DFT results

* Ca4Mg in I4/m, (110) face, thickness t = 13.6 Å: GGA-PBEsol electron work function 2.87 eV
* Ba3CrN3 in P6_3/m: r²SCAN D(E) averaged from about 0.4 eV below to about 0.4 eV above EF 0.168 states/eV per atom
* TiNbNi2Si4 in P4mm, neutral V_Si (site 2 of 3), 32-atom supercell: r²SCAN average outward displacement of the defect's nearest neighbors -0.064 angstrom, largest displacement of a host atom 0.064 angstrom
* VRh6Ga in P4/mmm, Ag substituting for Rh (next to 8 Rh and 4 V), 1 in 24: BEEF-vdW (remark: doubtful: it includes the strain energy of another functional's geometry) substitution energy E_sub 1.35 eV
* TiPtPdAu in I-4m2: EAM (force field) C44 58.62 GPa, νH 0.409, aggregate compressional wave velocity VP 3.930 km/s, polycrystalline shear wave velocity 1.543 km/s, Debye characteristic temperature from elastic data 206.1 K
* RbLi2SbSe4 in I-42m, neutral Kr_i, 64-atom supercell, referenced to the pure elements: PET-OMAD-S (machine-learned potential) formation energy E_f 1.37 eV
* PbCdI4 in C2/m, In_Cd, 1/6 substitution: DD-RSH-CAM (remark: doubtful) computed largest eigenvalue gap in the neighborhood of the Fermi level 1.039 eV, computed occupied-unoccupied gap 1.039 eV, cell spin magnetic moment 1 μB, maximum local spin moment 0.382 μB
* MoN2 in P-6m2: r²SCAN computed energy band gap 1.04 eV
* MgV2O5 in Cmcm, W_V, 1/12 substitution: GGA-PBEsol (remark: doubtful) computed largest eigenvalue gap in the neighborhood of the Fermi level 0.307 eV
* La2Cu2O5 in C2/m: PBEsol+DMFT (remark: doubtful: the run may have ended in a false, metastable or unconverged electronic or spin state) maximum long-time d-shell magnetic moment in the paramagnetic phase 0.440 μB, largest instantaneous d-shell moment m_inst 0.846 μB, m*/m_band 3.736
* ordered Mg0.5Hg0.5S in Cm: HSE06 CBM effective mass 0.18 m0
* B-type Sc2O3: HSE06 computed largest eigenvalue gap in the neighborhood of the Fermi level 5.264 eV, computed occupied-unoccupied gap 5.264 eV [experiment: Sc2O3 (Ia-3): band gap = 6.0 eV (approximate)]